| Compound | Symmetry | Theory | Result |
|---|---|---|---|
| HfV4N5 | Immm | GFN1-xTB (tight binding) | Voigt–Reuss–Hill shear modulus 67.19 GPa; E_Hill 179.5 GPa; Poisson's ratio (Voigt–Reuss–Hill average) 0.336; polycrystalline longitudinal elastic wave velocity vl 5.540 km s⁻¹; transverse sound velocity vt of the polycrystalline aggregate 2.755 km s⁻¹; θD from the mean sound velocity 451.3 K |
| WSe3 | P6/mmm | PET-MAD-S 1.6 (machine-learned potential) | Voigt–Reuss–Hill shear modulus 25.22 GPa; E_Hill 67.61 GPa; elastic tensor component C11 138.0 GPa; elastic tensor component C12 41.56 GPa; elastic tensor component C13 24.31 GPa; elastic tensor component C33 180.6 GPa |